DFT (PBEsol) predicts that Zn substituting for Co in Co2In3 in P-3m1 (1 in 12) has a substitution energy of -0.24 eV.

DFT (PBEsol) predicts that a F-for-O substitution (site 3 of 6) in triclinic VZnSc$_2$O$_6$ in P1 (1 in 18) has a substitution energy of -0.28 eV.

DFT (PBEsol) predicts that monoclinic Cd$_2$Cu$_2$Ba$_2$S$_5$ in C2/m has a conduction-band effective mass of 0.24 m_0.

DFT (PBEsol) gives the (001) surface of monoclinic V$_2$Ta$_2$C$_3$ in C2/m (10.0 Å film) a surface energy σ of 2.56 J/m2.

HISS predicts that the (101) surface of tetragonal Zr$_2$La$_2$O$_5$Te$_2$ in I4/mmm (12.2 Å film) has a calculated lowest direct band-gap energy E$_{dir}$ of 1.682 eV.

r2SCAN+SOC gives Ga substituting for Hg (site 3 of 3) in Hg3Zn5S6Se2 in P3m1 (1 in 9) (remark: doubtful: it includes the strain energy of another functional's geometry) a substitution energy of -0.25 eV.

SevenNet-0 (machine-learned potential) gives monoclinic GaSc$_3$Y$_4$C$_4$O$_4$ in Pm a bulk modulus of 127 GPa.

DFT (PBEsol) predicts that tetragonal Fe$_2$Ba$_2$OSe$_2$F$_2$ in I4/mmm has a near-Fermi-level density of states (DOS, window half-width ≈ 0.4 eV) of 0.421 states/eV per atom, a DOS spin polarization near E$_F$ of -40.68 % and a maximum local spin moment of 3.286 Bohr magnetons.

DFT (PBEsol) gives MgAgBi in P4/nmm a near-Fermi-level density of states (DOS, window half-width ≈ 0.4 eV) of 0.229 states/eV per atom.

AM05 gives Ni substituting for B (next to 1 As and 3 P) in B7P2As3Sb2 in R3m (1 in 28) (remark: doubtful: the moment doesn't fit the electron count, so bands are partly filled on this k-mesh) a net spin magnetisation per cell of 0.623 Bohr magnetons and a maximum local spin moment of 0.226 Bohr magnetons.

MS1 predicts that a Sn-for-Si substitution in orthorhombic Au$_2$BaSiSe$_4$ in I222 (1 in 4) (remark: doubtful: it includes the strain energy of another functional's geometry) has a substitution energy of 0.29 eV.

PET-OMAD-S (machine-learned potential) predicts that a Hg-for-In substitution in hexagonal InV$_4$C$_2$Sb in P-6m2 (1 in 4) has a substitution energy of 0.15 eV.

hybrid DFT (HSE06) gives CoNi3 in Imm2 (remark: doubtful: the run may have ended in a false, metastable or unconverged electronic or spin state) a net magnetization of 1.09 μ_B/atom. When CoNi3 (Fm-3m) is measured, the saturation moment per atom is 0.9 μB (extrapolated to 0 K and infinite field, magnetic induction).

hybrid DFT (HSE06) gives monoclinic VMn$_2$S$_4$ in C2/m a near-Fermi-level density of states (DOS, window half-width ≈ 0.2 eV) of 0.232 states/eV per atom, a DOS spin polarization near E$_F$ of 86.63 % and a maximum local spin moment of 3.751 Bohr magnetons.

DFT (r2SCAN) predicts that a Li-for-Cu substitution in tetragonal CuRh$_3$ in I4/mmm (1 in 8) has a near-Fermi-level density of states (DOS, window half-width ≈ 0.4 eV) of 1.102 states/eV per atom.

PBEsol+DMFT predicts that the (111) surface of cubic In$_2$Ti$_6$N in Fm-3m (4.8 Å film) has a largest persistent d-electron local moment in the paramagnet of 0.396 Bohr magnetons, a largest instantaneous d-electron local moment of 1.672 Bohr magnetons and a m*/m$_{band}$ of 1.393.

hybrid DFT (HSE06) gives a neutral missing B atom in orthorhombic PtCoFe$_2$B$_2$ in Fmm2 (36-atom cell) a near-Fermi-level density of states (DOS, window half-width ≈ 0.4 eV) of 0.265 states/eV per atom, a DOS spin polarization near E$_F$ of -34.63 %, a net spin magnetisation per cell of 43.76 Bohr magnetons and a maximum local spin moment of 3.068 Bohr magnetons.

rev-vdW-DF2 predicts that the (11-20) surface of rhombohedral Cu$_2$RhBa in R-3m (8.5 Å film) has a near-Fermi-level density of states (DOS, window half-width ≈ 0.2 eV) of 0.560 states/eV per atom.

DFT (r2SCAN) gives a neutral Te antisite on the Ga site in tetragonal GaIn$_2$Te$_2$Se in I4mm (30-atom cell) a near-Fermi-level density of states (DOS, window half-width ≈ 0.4 eV) of 0.385 states/eV per atom.

r2SCAN+SOC gives Te substituting for Se (next to 3 Ag, 1 Bi and 2 Sb) in Ag2BiSbSe4 in Imma (1 in 16) (remark: doubtful: it includes the strain energy of another functional's geometry) a substitution energy of 0.32 eV.

DFT (PBEsol) gives an Yb-for-Si substitution in α-quartz SiO$_2$ in P3$_2$21 (1 in 9) a substitution energy of 3.23 eV.

DFT (r2SCAN) gives the (110) surface of monoclinic Sn$_2$BaO$_3$ in C2/c (5.0 Å film) an E$_{vac}$ − E$_{CBM}$ of 2.66 eV.

TM predicts that As substituting for Sn (site 2 of 2) in SnSi3 in P3m1 (1 in 8) has a near-Fermi-level density of states (DOS, window half-width ≈ 0.4 eV) of 0.165 states/eV per atom.

AM05 gives a Ru-for-Co substitution (9-fold site) in trigonal AlCoHf in P31m (1 in 9) a near-Fermi-level density of states (DOS, window half-width ≈ 0.4 eV) of 0.711 states/eV per atom.

DFT (PBEsol) predicts that an Al-for-Ga substitution (12-fold site) in tetragonal Ga$_5$IrU in P4/mmm (1 in 20) has a substitution energy of 0.09 eV.

HISS predicts that the (100) surface of tetragonal Zn$_3$Ag$_4$ in I4/mmm (7.6 Å film) has a near-Fermi-level density of states (DOS, window half-width ≈ 0.2 eV) of 0.279 states/eV per atom.

ωB97X gives anatase TiO$_2$ in I4$_1$/amd a calculated maximum gap around the Fermi energy of 8.568 eV and a calculated HOMO-LUMO energy gap ΔE$_{HL}$ of 8.568 eV. Measurements on TiO2 (I41/amd) find a band gap of 3.2 eV (anatase, bulk value).

vdW-DF3-opt1 gives hexagonal GaTi$_4$GeN$_2$ in P-6m2 a near-Fermi-level density of states (DOS, window half-width ≈ 0.2 eV) of 0.494 states/eV per atom.

DFT (r2SCAN) gives a neutral Sn vacancy (site 3 of 3) in Sr2MgGa3Sn4 in P-4m2 (30-atom cell, from the pure elements) (remark: doubtful: a label or description may not fit the structure that was computed) a formation enthalpy of 0.68 eV.

optPBE-vdW gives the (100) surface of tetragonal Sn$_6$Ni$_4$Y in I-42m (10.1 Å film) (remark: doubtful: it includes the strain energy of another functional's geometry) a surface energy σ of 0.86 J/m2.

DFT (r2SCAN) gives the (101) surface of tetragonal Zn$_4$PtHf$_5$ in P4/mmm (6.5 Å film) a calculated band gap E$_g$ of 0.00 eV.

DFT (r2SCAN) predicts that the (100) surface of orthorhombic Zn$_4$CdSeTe$_4$ in Imm2 (8.6 Å film) has an E$_{vac}$ − E$_{CBM}$ of 3.42 eV.